First-principles data

r2SCAN+U gives a (001) slab of tetragonal BaWO₄ a surface formation energy of 0.45 J/m². an independent-particle absorption spectrum (r2SCAN, shifted to G0W0's gap) gives MgCd4Te5 in I-4 a theoretical maximum solar cell efficiency for a film 30 nm thick of 4.62 %, a theoretical optical absorption edge minus bandgap of 0.02 eV, a 589 nm birefringence of 0.001 and a n(589 nm) of 2.78. r2SCAN meta-GGA gives M-type GdTaO₄ in C2/c, monoclinic a D_calc of 8.81 g/cc, a signed distance to the hull of all other phases (positive above) of -58 meV/atom and a cohesive energy of the solid of 7.40 eV atom⁻¹. DD-RSH-CAM with spin-orbit coupling predicts that CsBSe3 in P21/c has a theoretical bandgap energy of 3.43 eV. r2SCAN+rVV10, with independent particles predicts that tetragonal GaSn₂Sb in I-42d, tetragonal has a k_film(193 nm) of 2.06, an index of refraction of the film at 193 nm of 0.72 and a thickness for OD 3 at 193 nm of 56 nm. r2SCAN+U, with HSE06's ε∞ predicts that melilite-type Ba₂CoSi₂O₇ has a total (electronic + ionic) dielectric constant of 8.2. r2SCAN+rVV10 gives rhombohedral K₃Ag₃P₂ in R-3m, rhombohedral a bulk elastic modulus of 31 GPa. HSE06+D3 predicts that α-GeS has a total magnetic moment per atom of 0.00 μB/atom. r2SCAN+U gives orthorhombic BaGd₂NiO₅ in Immm, orthorhombic a G of 70 GPa and a Young's modulus of 181 GPa. r2SCAN meta-GGA predicts that kesterite Ag₂ZnSnTe₄ has an EPC constant λ at a p-type doping level of 0.1 holes/atom (r2SCAN) of 0.31, a r2SCAN logarithmically averaged phonon energy ħω_log at a doping of 0.1 holes per atom of 6.3 meV, a superconducting critical temperature T_c at a hole doping of 0.1 per atom (anisotropic theory, r2SCAN) of 0.0 K and a superconducting critical temperature T_c at a hole concentration of 0.1 per atom in r2SCAN of 0.0 K. r2SCAN meta-GGA predicts that Na2Sn(C2O4)2 in C2/c has a formation enthalpy of -1.46 eV atom⁻¹. r2SCAN+rVV10 gives hexagonal Ba₂Mg₂CuP₃ in P6₃/mmc, hexagonal a formation enthalpy of -1.04 eV atom⁻¹. r2SCAN meta-GGA predicts that a (101) slab of monoclinic ordered CuAlTe₁.₅Se₀.₅ in C2, monoclinic has a surface formation energy of 0.43 J/m². G0W0 with spin-orbit coupling predicts that tetragonal La₂ZnTi₃O₁₀ in I-4m2, tetragonal has a theoretical bandgap energy of 4.02 eV. r2SCAN meta-GGA gives the (110) surface of V4O7 in P-1 an electron work function of 4.31 eV. r2SCAN+U predicts that triclinic Nd₄Ni₃MnO₁₂ in P-1, triclinic (remark: 4f moments left out) has a max. atomic moment of 2.73 μ_B, a J_s of 0.36 T and a lowest energy among non-FM spin configurations, referenced to FM of 16 meV per magnetic atom. Boltzmann equation in the hybrid HSE06 predicts that orthorhombic BaLu₂O₄ in Cmcm, orthorhombic has a wave-like tunneling fraction of κ_L at 300 K from the Boltzmann transport equation with HSE06 of 5.00 %, a lattice thermal conductivity anisotropy ratio κ_max/κ_min at 300 K (BTE, HSE06) of 1.65, a smallest principal value of the lattice thermal conductivity tensor at 300 K (HSE06) of 5.62 W/mK, an average phonon broadening relative to mode frequency at 300 K from the BTE with the HSE06 hybrid functional of 2.50 % and an average lattice thermal conductivity at 300 K from the Boltzmann transport equation (HSE06) of 6.95 W/mK. r2SCAN+rVV10 gives cubic Laves phase TaCr₂ a bulk elastic modulus of 265 GPa. r2SCAN+rVV10 gives wolframite-type MgWO4 in P2/c a formation enthalpy of -2.70 eV atom⁻¹. In the lab, it shows a formation enthalpy of -2.495 eV/atom (298 K). r2SCAN meta-GGA gives monoclinic K₅Bi₂Sb₂ in C2/m, monoclinic a total magnetic moment per atom of 0.00 μB/atom. r2SCAN+U predicts that Cr2GeTeO8 in Cmmm has a bulk elastic modulus of 228 GPa. r2SCAN+rVV10 predicts that a (100) slab of olivine-type Mg₂SiSe₄ has a surface formation energy of 0.45 J/m². Boltzmann equation in PET-MAD, on a structure that the potential relaxed and DFT didn't predicts that cubic BaSe in Fm-3m, cubic (temperature: 300) has a fractional contribution of the wave-like channel to κ_ph at T = 300 K from the BTE using a machine-learning potential (MLP) of 0.41 %, a 4-phonon scattering normalised by total scattering for heat-transporting modes at 300 K (phonon Boltzmann equation, MLFF) of 20.7 %, a Λ_50 at 300 K (phonon BTE, MLIP) of 42.8 nm, a phonon thermal conductivity along a at 300 K from the BTE with MLIP force constants of 8.88 W/mK, a BTE-calculated LTC along the b axis at 300 K using a machine-learning force field (MLFF) of 8.88 W/mK and a phonon thermal conductivity along the c axis at 300 K from the BTE with an ML potential of 8.88 W/mK. r2SCAN meta-GGA predicts that rhombohedral MgHfO₃ in R-3, rhombohedral has a total magnetic moment per atom of 0.00 μB/atom.